Computed values

Task: estimate the HISS result for a Si dangling bond with O_3 back-bonding and an added S, near the SiO2-on-Si(110) interface (depth in a-SiO2 = 4.3 Å, relative to interface 2) (remark: one site in one model; shallow levels aren't counted; a lower structure may be missing).
Answer: equilibrium trap charge state with EF at Ev of Si 0.00 e and thermodynamically stable charge state for EF at the Si CBM -1 e

Q: What does HISS give for interstitial H near the Si(001)/Si2N2O interface (depth of 0.8 Å in amorphous Si2N2O from interface 1, 1 Si neighbor(s) in charge state +1, 1 Si neighbor(s) in charge state -1) (remark: one site in one model; shallow levels aren't counted; includes a wider rearrangement of the stack)?
A: The equilibrium trap charge state with EF at Ev of Si is 1 e and the thermodynamically stable charge state for EF at the Si CBM is -1 e.